We ran DFT-r2SCAN on zirconium disulfide (ZrS₂) (C2/m) and found that its G_VRH is 32.25 GPa, its modulus of elasticity (Hill average) is 79.95 GPa, its Poisson's ratio (Hill) is 0.239, its polycrystalline longitudinal sound velocity is 5.037 km/s and its transverse sound velocity vt of the polycrystalline aggregate is 2.948 km/s.

We ran PET-OMAD-S+D3(BJ) (machine-learned potential) on Al₃BN₂P₂ (P-4m2) and found that its G_VRH is 72.13 GPa, its modulus of elasticity (Hill average) is 186.7 GPa, its elastic constant C11 is 239.0 GPa, its elastic constant C12 is 84.88 GPa, its elastic constant C13 is 121.0 GPa and its elastic constant C33 is 233.1 GPa.

When HfIrRh₂ (P4/mmm) is calculated with PET-OMAD-S (machine-learned potential), the G_VRH is 128.3 GPa, the modulus of elasticity (Hill average) is 327.6 GPa, the elastic constant C11 is 357.0 GPa, the elastic constant C12 is 195.1 GPa, the elastic constant C13 is 180.7 GPa and the elastic constant C33 is 370.7 GPa.

When CaBiPO₆ (P312) is calculated with DFT-PBEsol, the G_VRH is 52.97 GPa, the modulus of elasticity (Hill average) is 137.1 GPa, the elastic constant C11 is 256.0 GPa, the elastic constant C12 is 132.5 GPa and the elastic constant C13 is 50.60 GPa.

We ran SevenNet-0 (machine-learned potential) on NaMgBO3 (P-1) and found that its G_VRH is 25.55 GPa, its modulus of elasticity (Hill average) is 67.16 GPa, its Poisson's ratio (Hill) is 0.314, its polycrystalline longitudinal sound velocity is 5.970 km/s, its transverse sound velocity vt of the polycrystalline aggregate is 3.106 km/s and its elastic-constant Debye temperature TD is 464.1 K.

We ran MACE-MPA-0 (machine-learned potential) on CsKNaSb (P-3m1) and found that its G_VRH is 7.92 GPa, its modulus of elasticity (Hill average) is 19.53 GPa, its elastic constant C11 is 29.48 GPa, its elastic constant C12 is 9.69 GPa, its elastic constant C13 is 6.87 GPa and its elastic constant C33 is 13.33 GPa.

We ran PET-OMat-S (machine-learned potential) on ScCu₂YO₄ (P-3m1) and found that its G_VRH is 51.20 GPa, its modulus of elasticity (Hill average) is 135.1 GPa, its elastic constant C11 is 191.6 GPa, its elastic constant C12 is 57.87 GPa, its elastic constant C13 is 86.94 GPa and its elastic constant C33 is 315.8 GPa.

We ran MACE-MPA-0 (machine-learned potential) on Hf₄O (Pm-3m) and found that its G_VRH is 54.48 GPa, its modulus of elasticity (Hill average) is 144.9 GPa, its elastic constant C11 is 182.3 GPa, its elastic constant C12 is 121.5 GPa, its elastic constant C44 is 80.46 GPa and its Poisson's ratio (Hill) is 0.330.

We ran EAM (force field) on Ti3CuAl2 (P3m1) and found that its G_VRH is 26.13 GPa, its modulus of elasticity (Hill average) is 70.77 GPa, its elastic constant C11 is 125.2 GPa, its elastic constant C12 is 73.80 GPa, its elastic constant C13 is 46.83 GPa and its elastic constant C33 is 143.5 GPa.

We ran PET-OMat-S (machine-learned potential) on Sc₂SnSeS₃ (Cm) and found that its G_VRH is 24.12 GPa, its modulus of elasticity (Hill average) is 61.13 GPa, its frequency of the highest optical mode at Γ in the computed cell is 310.9 cm-1, its enthalpy of mixing ΔH_mix from the C2/m end members Sc₂SnSe₄ and Sc₂SnS₄ is -3.169 meV atom⁻¹, its Poisson's ratio (Hill) is 0.267 and its polycrystalline longitudinal sound velocity is 4.544 km/s.

We ran PET-MAD-S 1.6 (machine-learned potential) on Hg₅S₂Se₃ (Imm2) and found that its G_VRH is 12.99 GPa, its modulus of elasticity (Hill average) is 35.80 GPa, its Poisson's ratio (Hill) is 0.378, its polycrystalline longitudinal sound velocity is 2.945 km/s, its transverse sound velocity vt of the polycrystalline aggregate is 1.302 km/s and its elastic-constant Debye temperature TD is 143.7 K.

When HfTa₂Nb₃N₆ (P-6m2) is calculated with PET-OMat-S (machine-learned potential), the G_VRH is 168.1 GPa, the modulus of elasticity (Hill average) is 429.9 GPa, the elastic constant C11 is 548.0 GPa, the elastic constant C12 is 215.3 GPa, the elastic constant C13 is 201.8 GPa and the elastic constant C33 is 581.7 GPa.

When KNbS₃ (R-3) is calculated with DFT-PBEsol, the G_VRH is 13.40 GPa, the modulus of elasticity (Hill average) is 34.53 GPa, the elastic constant C11 is 73.10 GPa, the elastic constant C12 is 34.98 GPa and the elastic constant C13 is 12.11 GPa.

We ran DFT-PBEsol on Cs₂LiRhCl₆ (P-3m1) and found that its G_VRH is 6.96 GPa, its modulus of elasticity (Hill average) is 17.78 GPa, its elastic constant C11 is 28.67 GPa, its elastic constant C12 is 9.08 GPa and its elastic constant C13 is 3.19 GPa.

We ran DFT (LDA) on Ba₂H₃Cl (P-3m1) and found that its G_VRH is 21.15 GPa, its modulus of elasticity (Hill average) is 53.95 GPa, its elastic constant C11 is 80.84 GPa, its elastic constant C12 is 28.25 GPa and its elastic constant C13 is 25.35 GPa.

When NbRhSn (F-43m) is calculated with PET-OMAD-S (machine-learned potential), the G_VRH is 68.12 GPa, the modulus of elasticity (Hill average) is 178.0 GPa, the elastic constant C11 is 244.9 GPa, the elastic constant C12 is 108.0 GPa, the elastic constant C44 is 67.89 GPa and the Poisson's ratio (Hill) is 0.307.

We ran MACE-MPA-0 (machine-learned potential) on Be₂GePbP₄ (I-4) and found that its G_VRH is 32.83 GPa, its modulus of elasticity (Hill average) is 85.46 GPa, its elastic constant C11 is 96.61 GPa, its elastic constant C12 is 49.74 GPa, its elastic constant C13 is 60.92 GPa and its elastic constant C33 is 116.5 GPa.

When GaAl₄N₅ (I-4) is calculated with DFT-PBEsol, the G_VRH is 116.3 GPa, the modulus of elasticity (Hill average) is 292.1 GPa, the elastic constant C11 is 323.7 GPa, the elastic constant C12 is 116.9 GPa and the elastic constant C13 is 156.4 GPa.

We ran PET-MAD-S 1.6 (machine-learned potential) on Sn2SiGe4C (Cm) and found that its G_VRH is 40.78 GPa, its modulus of elasticity (Hill average) is 103.7 GPa, its frequency of the highest optical mode at Γ in the computed cell is 566.0 cm-1, its enthalpy of mixing ΔH_mix from the Cmm2 end members Sn₂Si₅C and Sn₂Ge₅C is -18.33 meV atom⁻¹, its Poisson's ratio (Hill) is 0.272 and its theoretical Vickers hardness (Hv, empirical model) is 6.158 GPa.

When CaMg₂NBi (P4/mmm) is calculated with PET-OMAD-S (machine-learned potential), the G_VRH is 54.26 GPa, the modulus of elasticity (Hill average) is 129.6 GPa, the elastic constant C11 is 127.6 GPa, the elastic constant C12 is 57.38 GPa, the elastic constant C13 is 31.51 GPa and the elastic constant C33 is 140.1 GPa.

We ran PET-OMat-S (machine-learned potential) on V₂CoSi₂ (Immm) and found that its G_VRH is 118.0 GPa, its modulus of elasticity (Hill average) is 294.0 GPa, its Poisson's ratio (Hill) is 0.246, its polycrystalline longitudinal sound velocity is 7.830 km/s, its transverse sound velocity vt of the polycrystalline aggregate is 4.545 km/s and its elastic-constant Debye temperature TD is 645.0 K.

We ran PET-OMAD-S (machine-learned potential) on CaGe₂Si₂ (P6₃/mmc) and found that its G_VRH is 31.23 GPa, its modulus of elasticity (Hill average) is 80.21 GPa, its elastic constant C11 is 104.0 GPa, its elastic constant C12 is 63.81 GPa, its elastic constant C13 is 38.06 GPa and its elastic constant C33 is 82.21 GPa.

We ran PET-OMat-S (machine-learned potential) on NbRhPb (F-43m) and found that its G_VRH is 50.96 GPa, its modulus of elasticity (Hill average) is 136.9 GPa, its elastic constant C11 is 212.5 GPa, its elastic constant C12 is 111.8 GPa, its elastic constant C44 is 51.39 GPa and its Poisson's ratio (Hill) is 0.343.

We ran PET-OMAD-S+D3(BJ) (machine-learned potential) on SrCuLaSe₃ (P2₁/m) and found that its G_VRH is 25.90 GPa, its modulus of elasticity (Hill average) is 66.22 GPa, its Poisson's ratio (Hill) is 0.278, its polycrystalline longitudinal sound velocity is 3.831 km/s, its transverse sound velocity vt of the polycrystalline aggregate is 2.124 km/s and its elastic-constant Debye temperature TD is 239.6 K.